- bare W(100) surface, one impact of a neutral 8 eV He atom, incidence ⊥ surface, two top-layer W atoms 1.41 and 1.74 Å off the incident axis, slab T = 0 K, depth from the top host atom (+ below, − above): r2SCAN molecular dynamics (remark: the total energy wasn't well conserved; one trajectory, not a mean) kinetic energy of the substrate at t = 0.7 fs 0.00 eV, kinetic energy of the substrate at t = 4 fs 0.00 eV, kinetic energy of the substrate at t = 7.3 fs 0.00 eV, kinetic energy of the substrate at t = 10.8 fs 0.00 eV, kinetic energy of the substrate at t = 14.6 fs 0.01 eV, kinetic energy of the substrate at t = 19.7 fs 0.09 eV
- gas-phase complex of MoO2Cl2 with C6H5OH prior to their reaction to form MoO(OC6H5)(OH)Cl2, singlet; second reactant: a molecular model of a phenolic hydroxyl; surface modeled: an oxidised carbon mask, or a resist: PW6B95-D3(BJ)//ωB97X-D3(BJ) (remark: not checked against measurements) H_rel (298 K, separated reactants as zero) -29.2 kJ mol⁻¹
- amorphous ternary oxide containing gallium and zinc in a mole ratio of 5 to 1, O atom (bonded to 2 Ga; 3.14 Å from the defect) at an O vacancy holding one H (charge -1; as H on metal; the missing O was bonded to 3 Ga; nearest metals Ga at 1.5 Å, Ga at 1.7 Å, Ga at 1.9 Å, Ga at 3.3 Å and Ga at 3.5 Å): r2SCAN (remark: not checked against measurements; a learned potential made the glass; metals trap two of the electrons, and in HSE06 such forms are almost never as stable as charge +1; without the cell's charged background, about 0.2 eV higher per unit of positive charge; with the core hole its sign may differ) initial-state O 1s binding energy relative to the average for oxygen in the defect-free film -0.84 eV, initial-state O 1s core-level binding energy shift relative to the same atom in the defect-free structure 0.07 eV
- gas-phase reaction Al(N(CH3)2)2Cp → Al(CH3NCH2)Cp + HN(CH3)2: rev-vdW-DF2//PBE0-D3(BJ) (remark: the same calculation in ωB97M-V missed its lab check on main-group barriers; the saddle lies below the separated products) activation enthalpy of an individual reaction step at 298 K 189.0 kJ mol⁻¹
- cleavage of the Y(SiH3)2–SiH3 bond in gas-phase Y(SiH3)3: CCSD(T)//ωB97X-D3(BJ) (remark: not checked against measurements) bond dissociation energy (BDE) at 0 K 2.51 eV
- monoclinic HfO2 (P21/c), Bi on Hf's site, net spin 0 μB at charge +1 and 1 μB at charge 0: DD-r2SCAN (remark: one charge is never the lowest (negative U); the host also self-traps holes; such values missed their lab check) emission linewidth at 0 K for hole capture by the 0 charge state 0.58 eV
- heavily indium-doped β-Ga2O3 (C2/m) with dopants occupying 8.33% of the gallium sites (3.2×10²¹ atoms/cm³), neutral impurity under periodic boundary conditions, site surrounded by 6 O, cell held at the undoped r2SCAN lattice, without spin-orbit coupling: LAK on r2SCAN geometries (remark: not checked against measurements) VBM shift upon doping, with host-core alignment -0.037 eV, valence-band-edge spectral weight after doping 94 %, In character at the top of the valence band 0.7 %, E_C(doped) − E_C(undoped) with the host cores aligned 0.026 eV, retained spectral weight at the conduction band minimum (CBM) 99 %, fraction of the conduction band edge state on indium 6.9 %
- AlN (F-43m), substitutional B on the Al site at the (111) intrinsic stacking fault, charge state 0: r2SCAN (VASP) (remark: not checked against measurements) ΔE_seg (site adjacent to the fault plane, nearest position, negative = segregation favored) -0.074 eV